{"formula": "Fe3Co2Pt", "sg": "#10", "case": "(100) surface, 12.6 Å thin film", "xc": "EAM (force field)", "surface energy [J/m2]": 2.29}
{"formula": "karrooite (MgTi2O5)", "sg": "Cmcm", "case": "(001) surface, 15.2 Å film", "xc": "PET-OMat-S+D3(BJ) (machine-learned potential)", "surface energy [J/m2]": 1.42}
{"formula": "Ni2GaSb", "sg": "Pmn21", "case": "(100) surface, 7.3 Å film", "xc": "GGA-PBEsol", "surface energy [J/m2]": 1.36}
{"formula": "TaSiC2", "sg": "#160", "case": "(11-20) surface, 6.4 Å thin film", "xc": "r²SCAN", "surface energy [J/m2]": 1.93}
{"formula": "In2GaSb3", "sg": "#119", "case": "(100) surface, 4.6 Å thin film", "xc": "GGA-PBE", "surface energy [J/m2]": 0.30}
{"formula": "ordered Hf0.5Ti0.5O2", "sg": "#13", "case": "(001) surface, 10.2 Å thin film", "xc": "GGA-PBEsol", "remark": "doubtful: it includes the strain energy of another functional's geometry", "surface energy [J/m2]": 1.38}
{"formula": "TiSe", "sg": "#62", "case": "(001) surface, 9.3 Å thin film", "xc": "DFT-LDA", "remark": "doubtful: it includes the strain energy of another functional's geometry", "surface energy [J/m2]": 1.36}
{"formula": "Sc2In3AlN6", "sg": "#12", "case": "(010) surface, 9.6 Å thin film", "xc": "r²SCAN", "surface energy [J/m2]": 2.02}